Within DFT (r2SCAN), an In atom (with a share of the trapped electrons; neighbours O at 2.14, 2.22, 2.27, 2.30 and 2.43 Å; nearest metal Zn at 2.68 Å; 1.85 Å from the defect) at an O vacancy (charge 0; the missing O was bonded to 1 In and 2 Zn; nearest metals Zn at 1.6 Å, Zn at 1.6 Å, In at 1.8 Å, In at 3.1 Å and In at 3.6 Å) in amorphous In-Zn oxide (In:Zn = 5:1) (remark: such values missed their lab check, which had only other elements; a learned potential made the glass) is found to have a ¹¹⁵In quadrupolar coupling constant C_Q of -250 MHz and a quadrupolar asymmetry of 0.23.
An In atom (bonded to 4 O at 2.03 to 2.08 Å) in amorphous oxide of In and Ga in the atomic ratio 3:1 (sample 7, generated by quenching, no defect introduced) was studied in HSE06 on r2SCAN geometries (remark: such values missed their lab check, which had only other elements; a learned potential made the glass), where its ¹¹⁵In quadrupolar coupling constant C_Q equals -256 MHz.